Computed values

r²SCAN+rVV10 run on HfCp2Me2 adsorbed on bare Ru(0001), coverage 0.99 per nm², intact (remark: at best metastable, as a reacted form is lower in r2SCAN+rVV10) finished: net Bader charge on the adsorbate = -0.21 e, work function change on adsorption = -1.34 eV
rev-vdW-DF2 run on SiH2Cl2/NiSi(111) (Ni/Si termination, acac precoverage 1.9 × 10¹⁴ cm⁻²), 1.54 nm² cell, acac: acetylacetonate finished: net Bader charge on the adsorbate = -0.23 e, work function change on adsorption = 0.34 eV, highest harmonic wavenumber of the adsorbate = 1919 cm-1
r²SCAN+rVV10 run on CrCp2 adsorbed on bare Cu(111), coverage 1.14 per nm², intact finished: net Bader charge on the adsorbate = 0.33 e, work function change on adsorption = -1.97 eV, magnitude of the adsorbate's Hirshfeld spin moment = 2.44 μB
r²SCAN+rVV10 run on TaCl5 adsorbed on Si(111), with one CH3 on each top Si atom, coverage 0.87 per nm², intact (remark: the gap nearly closes, so it's sensitive to the cell and method) finished: net Bader charge on the adsorbate = -0.06 e, vacuum level shift on adsorption = 0.04 eV
r²SCAN+rVV10 run on OH adsorbed on bare Ta(110), coverage 0.81 per nm², intact (remark: at best metastable, as a reacted form is lower in r2SCAN+rVV10) finished: net Bader charge on the adsorbate = -0.73 e, work function change on adsorption = -0.39 eV, magnitude of the adsorbate's Hirshfeld spin moment = 0.00 μB
rev-vdW-DF2 run on SiCl_ad on the Si termination of tetragonal MoSi2(112) already bearing O adatoms at an areal density of 12.1 nm⁻², 1.24 nm² cell (remark: the surface itself rearranges; the layer rearranges into a lower form than its reference; may include a further rebuilding of the surface) finished: net Bader charge on the adsorbate = 0.09 e, work function change on adsorption = 0.05 eV, highest harmonic wavenumber of the adsorbate = 493 cm-1
r²SCAN+rVV10 run on SnCl4 adsorbed on hydroxylated α-Al2O3(0001), with 15.3 bridging OH per nm², coverage 0.73 per nm², intact (remark: a bond of the surface opens) finished: net Bader charge on the adsorbate = -0.13 e, vacuum level shift on adsorption = 1.21 eV
rev-vdW-DF2 run on MoF2 on Si-terminated Mo5Si3(110) finished: net Bader charge on the adsorbate = -0.36 e, work function change on adsorption (one adsorbate per 1.01 nm²) = 0.57 eV, highest harmonic wavenumber of the adsorbate = 624 cm-1
rev-vdW-DF2 run on Al(CH3)3 adsorbed on Al-terminated θ-CuAl2(001) precovered with 1.6 dmap per nm², 1.83 nm² cell, dmap: 1-dimethylamino-2-propoxide finished: net Bader charge on the adsorbate = -0.29 e, work function change on adsorption = 0.68 eV, highest harmonic wavenumber of the adsorbate = 2988 cm-1
r²SCAN+rVV10 run on acetylacetone (enol) adsorbed on Ge(100)-(2×1), with one H on each dimer atom, coverage 0.78 per nm², intact finished: net Bader charge on the adsorbate = -0.04 e, vacuum level shift on adsorption = -0.78 eV
rev-vdW-DF2 run on adsorbed N atom on Co/Si-terminated CoSi(100) in the presence of preadsorbed Si (15.4 atoms nm⁻²), 1.17 nm² cell (remark: the surface itself rearranges) finished: net Bader charge on the adsorbate = -2.25 e, work function change on adsorption = 0.04 eV, highest harmonic wavenumber of the adsorbate = 630 cm-1
r²SCAN+rVV10 run on H2 on the TiN(111) surface passivated by a complete layer of NH where the next N layer would be, coverage 1.08 per nm², intact (remark: an idealized termination) finished: net Bader charge on the adsorbate = -0.01 e, work function change on adsorption = 0.01 eV
rev-vdW-DF2 run on SiHF2 on Si-terminated TaSi2(10-12) finished: net Bader charge on the adsorbate = -0.54 e, work function change on adsorption (one adsorbate per 1.53 nm²) = 0.26 eV, highest harmonic wavenumber of the adsorbate = 1513 cm-1
rev-vdW-DF2 run on CH2CCHC adsorbed on the (010) surface of ScSi with mixed Sc/Si termination (lattice parameters c < a < b) finished: net Bader charge on the adsorbate = -1.99 e, work function change on adsorption (one adsorbate per 1.16 nm²) = 0.39 eV, highest harmonic wavenumber of the adsorbate = 3012 cm-1
r²SCAN+rVV10 run on CNMe adsorbed on α-cristobalite SiO2(101) with 4.9 single silanols per nm², coverage 0.61 per nm², intact finished: net Bader charge on the adsorbate = 0.05 e, vacuum level shift on adsorption = -0.25 eV
rev-vdW-DF2 run on CH2OH adsorbed on RhAl(110) exposing both Al and Rh atoms finished: net Bader charge on the adsorbate = -0.41 e, work function change on adsorption (one adsorbate per 1.01 nm²) = -0.57 eV, highest harmonic wavenumber of the adsorbate = 3582 cm-1
rev-vdW-DF2 run on CH2CNHC_ads on rhodium (111) finished: net Bader charge on the adsorbate = -0.42 e, work function change on adsorption (one adsorbate per 1.01 nm²) = -0.78 eV, highest harmonic wavenumber of the adsorbate = 3322 cm-1
rev-vdW-DF2 run on BO adsorption on Si-terminated MnP-type RhSi(011), axes ordered b < a < c finished: net Bader charge on the adsorbate = -0.55 e, work function change on adsorption (one adsorbate per 1.58 nm²) = 0.12 eV, highest harmonic wavenumber of the adsorbate = 1276 cm-1
r²SCAN+rVV10 run on HNMe2 adsorbed on a free monolayer of WSe2, coverage 0.66 per nm², intact finished: net Bader charge on the adsorbate = 0.02 e, vacuum level shift on adsorption = -0.33 eV
rev-vdW-DF2 run on N(CH3)2 adsorbed on Ti5Si3(0001) exposing both Si and Ti atoms (remark: the program warned about an electronic state) finished: net Bader charge on the adsorbate = -0.66 e, work function change on adsorption (one adsorbate per 1.44 nm²) = -0.60 eV, highest harmonic wavenumber of the adsorbate = 2961 cm-1
r²SCAN+rVV10 run on Hf(NEtMe)4 adsorbed on bare Ir(111), coverage 0.63 per nm², intact finished: net Bader charge on the adsorbate = 0.49 e, work function change on adsorption = -1.49 eV
rev-vdW-DF2 run on MoH on Si-terminated Mo3Si(110) finished: net Bader charge on the adsorbate = -0.06 e, work function change on adsorption (one adsorbate per 1.35 nm²) = -0.17 eV, highest harmonic wavenumber of the adsorbate = 1425 cm-1
rev-vdW-DF2 run on CH3NHC_ads on molybdenum (110) finished: net Bader charge on the adsorbate = -0.80 e, work function change on adsorption (one adsorbate per 1.12 nm²) = -0.66 eV, highest harmonic wavenumber of the adsorbate = 3362 cm-1
rev-vdW-DF2 run on surface-bound SiN on PtSi (011) in the b < a < c axis setting, Si-terminated finished: net Bader charge on the adsorbate = -0.51 e, work function change on adsorption (one adsorbate per 1.58 nm²) = 0.08 eV, highest harmonic wavenumber of the adsorbate = 887 cm-1